Simulation summary

We ran PET-MAD-S 1.6 (machine-learned potential) on tetragonal In6ZnBa (space group P4/mmm) and found that its E_f is -0.33 eV/atom.